Computed values

[r²SCAN+SOC] In7Pb5 (Pmm2): density of states within about 0.4 eV of the Fermi level = 0.444 states/eV per atom